1. a-InGaZnO4 (cooling rate 270 K/ps), Zn atom (bonded to 4 O at 1.96 to 2.10 Å), defect-free, quenched sample 8: HSE06 on r²SCAN geometries (remark: such values missed their lab check; a learned potential made the glass) ⁶⁷Zn quadrupole coupling constant (C_Q) -23.0 MHz